DFT results

| Formula | Symmetry | Theory | Stiffness coefficient c$_{11}$ [GPa] | Stiffness coefficient c$_{12}$ [GPa] | Stiffness coefficient c$_{13}$ [GPa] | Stiffness coefficient c$_{22}$ [GPa] | Stiffness coefficient c$_{23}$ [GPa] | Stiffness coefficient c$_{33}$ [GPa] |
|---|---|---|---|---|---|---|---|---|
| Nb$_2$Ge | No. 62 | DFT (r2SCAN) | 319 | 158 | 97.6 | 270 | 123 | 346 |